Simulation summary

PET-OMAD-S (machine-learned potential) gives the indium gallium nitride In5Ga2N7 in I-4m2 a shear modulus (Hill average) of 58.53 GPa, a Young's modulus (Hill average) of 154.4 GPa, an elastic constant C11 of 236.8 GPa, an elastic constant C12 of 65.94 GPa, an elastic constant C13 of 121.0 GPa and an elastic constant C33 of 188.4 GPa.
MACE-MPA-0 (machine-learned potential) gives Cd2Si2PAs3 in C2 a shear modulus (Hill average) of 24.87 GPa, a Young's modulus (Hill average) of 66.38 GPa, a Poisson's ratio (Hill average) of 0.335, a longitudinal speed of sound in a polycrystal of 4.637 km/s, a transverse speed of sound in a polycrystal of 2.312 km/s and an elastic Debye temperature of 267.9 K.
MACE-MPA-0 (machine-learned potential) gives intermetallic NbCo2Ni in P4/mmm a shear modulus (Hill average) of 123.2 GPa, a Young's modulus (Hill average) of 317.3 GPa, an elastic constant C11 of 373.9 GPa, an elastic constant C12 of 180.0 GPa, an elastic constant C13 of 191.0 GPa and an elastic constant C33 of 369.3 GPa.
EAM (force field) predicts that Co2PdNi2 in C2/m has a shear modulus (Hill average) of 57.30 GPa, a Young's modulus (Hill average) of 154.2 GPa, a Poisson's ratio (Hill average) of 0.346, a longitudinal speed of sound in a polycrystal of 5.052 km/s, a transverse speed of sound in a polycrystal of 2.454 km/s and an elastic Debye temperature of 359.3 K.
r2SCAN+D3(BJ) gives the mercury phosphide HgP2 in P6_3/mmc a shear modulus (Hill average) of 18.80 GPa, a Young's modulus (Hill average) of 47.40 GPa, an elastic constant C11 of 121.6 GPa, an elastic constant C12 of 23.57 GPa and an elastic constant C13 of 9.05 GPa.
PET-MAD-S 1.6 (machine-learned potential) gives the magnesium cadmium zinc sulfide Mg4CdZnS6 in P2/m a shear modulus (Hill average) of 44.33 GPa, a Young's modulus (Hill average) of 112.9 GPa, a Poisson's ratio (Hill average) of 0.273, a longitudinal speed of sound in a polycrystal of 6.268 km/s, a transverse speed of sound in a polycrystal of 3.502 km/s and an elastic Debye temperature of 443.8 K.
PET-OMat-S+D3(BJ) (machine-learned potential) predicts that ordered AlP0.8As0.2 in Imm2 has a shear modulus (Hill average) of 44.83 GPa, a Young's modulus (Hill average) of 114.3 GPa, a Poisson's ratio (Hill average) of 0.275, a Vickers hardness (empirical estimate) of 6.769 GPa, a longitudinal speed of sound in a polycrystal of 7.349 km/s and a transverse speed of sound in a polycrystal of 4.094 km/s.
PBEsol predicts that Li2MgBrCl3 in Amm2 has a shear modulus (Hill average) of 15.46 GPa, a Young's modulus (Hill average) of 38.61 GPa, a highest zone-centre vibration of the computed cell of 369.0 cm⁻¹, an energy of mixing from Li2MgBr4 and Li2MgCl4 in the Cmmm structure of 5.511 meV/atom, a Poisson's ratio (Hill average) of 0.249 and a longitudinal speed of sound in a polycrystal of 4.163 km/s.
rVV10 predicts that the cadmium cobalt sulfide CdCoS2 in P-4m2 (remark: not the ground state) has a shear modulus (Hill average) of 9.81 GPa, a Young's modulus (Hill average) of 26.67 GPa, an elastic constant C11 of 61.52 GPa, an elastic constant C12 of 46.74 GPa, an elastic constant C13 of 24.23 GPa and an elastic constant C33 of 25.34 GPa.
PET-OMAD-S (machine-learned potential) predicts that SnZrI4Cl2 in P-1 has a shear modulus (Hill average) of 8.15 GPa, a Young's modulus (Hill average) of 20.32 GPa, a highest zone-centre vibration of the computed cell of 263.0 cm⁻¹, an energy of mixing from SnZrCl6 and SnZrI6 in the R-3 structure of 15.00 meV/atom, a Poisson's ratio (Hill average) of 0.247 and a longitudinal speed of sound in a polycrystal of 2.296 km/s.
EAM (force field) predicts that WPdNi4 in F-43m has a shear modulus (Hill average) of 74.25 GPa, a Young's modulus (Hill average) of 197.7 GPa, an elastic constant C11 of 278.3 GPa, an elastic constant C12 of 153.3 GPa, an elastic constant C44 of 83.31 GPa and a Poisson's ratio (Hill average) of 0.331.
MACE-MPA-0 (machine-learned potential) predicts that intermetallic CoZn in Pm-3m has a shear modulus (Hill average) of 52.88 GPa, a Young's modulus (Hill average) of 142.7 GPa, an elastic constant C11 of 177.2 GPa, an elastic constant C12 of 147.9 GPa, an elastic constant C44 of 115.3 GPa and a Poisson's ratio (Hill average) of 0.349.
MACE-MPA-0 (machine-learned potential) predicts that the hafnium niobium carbide HfNb2C2 in Immm has a shear modulus (Hill average) of 111.6 GPa, a Young's modulus (Hill average) of 282.6 GPa, a Poisson's ratio (Hill average) of 0.266, a longitudinal speed of sound in a polycrystal of 6.159 km/s, a transverse speed of sound in a polycrystal of 3.476 km/s and an elastic Debye temperature of 478.0 K.
PET-OMat-S (machine-learned potential) predicts that intermetallic ScAgAu in I4mm has a shear modulus (Hill average) of 42.56 GPa, a Young's modulus (Hill average) of 111.9 GPa, an elastic constant C11 of 124.2 GPa, an elastic constant C12 of 93.19 GPa, an elastic constant C13 of 72.99 GPa and an elastic constant C33 of 185.0 GPa.
PET-OMAD-S (machine-learned potential) gives intermetallic YRuAl in P-62m a shear modulus (Hill average) of 41.56 GPa, a Young's modulus (Hill average) of 111.0 GPa, an elastic constant C11 of 159.7 GPa, an elastic constant C12 of 75.72 GPa, an elastic constant C13 of 98.93 GPa and an elastic constant C33 of 147.4 GPa.
r²SCAN gives BaMg2Sb2 in Fddd a shear modulus (Hill average) of 18.82 GPa, a Young's modulus (Hill average) of 48.48 GPa, a Poisson's ratio (Hill average) of 0.288, a longitudinal speed of sound in a polycrystal of 3.842 km/s and a transverse speed of sound in a polycrystal of 2.096 km/s.
PBEsol predicts that Hf3TiCN3 in Pmm2 has a shear modulus (Hill average) of 180.7 GPa, a Young's modulus (Hill average) of 443.9 GPa, a Poisson's ratio (Hill average) of 0.228, a longitudinal speed of sound in a polycrystal of 6.572 km/s, a transverse speed of sound in a polycrystal of 3.901 km/s and an elastic Debye temperature of 575.9 K.
SevenNet-0 (machine-learned potential) gives BSi2As in I-42d a shear modulus (Hill average) of 24.80 GPa, a Young's modulus (Hill average) of 67.41 GPa, an elastic constant C11 of 109.5 GPa, an elastic constant C12 of 66.56 GPa, an elastic constant C13 of 67.14 GPa and an elastic constant C33 of 98.25 GPa.
optPBE-vdW predicts that the zinc indium chloride ZnIn2Cl4 in C2/m has a shear modulus (Hill average) of 6.75 GPa, a Young's modulus (Hill average) of 17.51 GPa and a Poisson's ratio (Hill average) of 0.297.
LDA gives CsClF6 in R-3m a shear modulus (Hill average) of 7.78 GPa, a Young's modulus (Hill average) of 20.91 GPa, an elastic constant C11 of 35.70 GPa, an elastic constant C12 of 13.81 GPa and an elastic constant C13 of 17.33 GPa.
MACE-MPA-0 (machine-learned potential) gives intermetallic PtCuAl6 in P4/mmm a shear modulus (Hill average) of 22.37 GPa, a Young's modulus (Hill average) of 62.95 GPa, an elastic constant C11 of 142.7 GPa, an elastic constant C12 of 110.1 GPa, an elastic constant C13 of 86.35 GPa and an elastic constant C33 of 167.4 GPa.
PET-MAD-S 1.6 (machine-learned potential) predicts that the francium yttrium oxide FrYO2 in P6_3/mmc has a shear modulus (Hill average) of 31.97 GPa, a Young's modulus (Hill average) of 85.97 GPa, an elastic constant C11 of 180.4 GPa, an elastic constant C12 of 62.64 GPa, an elastic constant C13 of 37.94 GPa and an elastic constant C33 of 191.1 GPa.
PBEsol gives RbKCaH4 in I4mm a shear modulus (Hill average) of 13.88 GPa, a Young's modulus (Hill average) of 33.75 GPa, an elastic constant C11 of 44.50 GPa, an elastic constant C12 of 7.06 GPa and an elastic constant C13 of 9.05 GPa.
MACE-MPA-0 (machine-learned potential) predicts that intermetallic Nb3Co4Cu in I4/mmm has a shear modulus (Hill average) of 57.21 GPa, a Young's modulus (Hill average) of 156.4 GPa, an elastic constant C11 of 264.8 GPa, an elastic constant C12 of 115.7 GPa, an elastic constant C13 of 199.0 GPa and an elastic constant C33 of 265.4 GPa.
PET-MAD-S 1.6 (machine-learned potential) gives SrGa2Po4 in I422 a shear modulus (Hill average) of 13.91 GPa, a Young's modulus (Hill average) of 35.52 GPa, an elastic constant C11 of 35.76 GPa, an elastic constant C12 of 20.64 GPa, an elastic constant C13 of 17.78 GPa and an elastic constant C33 of 58.69 GPa.
MACE-MPA-0 (machine-learned potential) predicts that intermetallic CrNi5 in P4/mmm has a shear modulus (Hill average) of 94.92 GPa, a Young's modulus (Hill average) of 247.8 GPa, an elastic constant C11 of 369.6 GPa, an elastic constant C12 of 92.09 GPa, an elastic constant C13 of 165.8 GPa and an elastic constant C33 of 323.2 GPa.
PBEsol gives the calcium zinc oxide Ca2ZnO3 in C2/m a shear modulus (Hill average) of 53.53 GPa, a Young's modulus (Hill average) of 141.3 GPa, a Poisson's ratio (Hill average) of 0.320, a longitudinal speed of sound in a polycrystal of 6.779 km/s and a transverse speed of sound in a polycrystal of 3.486 km/s.
rVV10 predicts that the copper ruthenium bromide Cu2RuBr6 in R-3 has a shear modulus (Hill average) of 10.31 GPa, a Young's modulus (Hill average) of 27.72 GPa, an elastic constant C11 of 61.08 GPa, an elastic constant C12 of 37.12 GPa, an elastic constant C13 of 15.60 GPa and an elastic constant C33 of 32.91 GPa.
PET-OMat-S (machine-learned potential) gives Rb3InH6 in Fm-3m a shear modulus (Hill average) of 7.85 GPa, a Young's modulus (Hill average) of 20.81 GPa, an elastic constant C11 of 35.39 GPa, an elastic constant C12 of 11.95 GPa, an elastic constant C44 of 5.98 GPa and a Poisson's ratio (Hill average) of 0.325.
MACE-MPA-0 (machine-learned potential) gives InAuSn in I4/mmm a shear modulus (Hill average) of 5.99 GPa, a Young's modulus (Hill average) of 17.34 GPa, an elastic constant C11 of 63.15 GPa, an elastic constant C12 of 53.67 GPa, an elastic constant C13 of 45.48 GPa and an elastic constant C33 of 83.21 GPa.
MACE-MPA-0 (machine-learned potential) gives the cesium potassium lithium sulfide CsKLi2S2 in P4mm a shear modulus (Hill average) of 15.36 GPa, a Young's modulus (Hill average) of 38.02 GPa, an elastic constant C11 of 54.64 GPa, an elastic constant C12 of 8.49 GPa, an elastic constant C13 of 16.15 GPa and an elastic constant C33 of 30.90 GPa.
PET-OMat-S (machine-learned potential) predicts that FeCo3Cu2 in P2/m has a shear modulus (Hill average) of 58.14 GPa, a Young's modulus (Hill average) of 155.8 GPa, a Poisson's ratio (Hill average) of 0.340, a longitudinal speed of sound in a polycrystal of 5.223 km/s, a transverse speed of sound in a polycrystal of 2.573 km/s and an elastic Debye temperature of 382.9 K.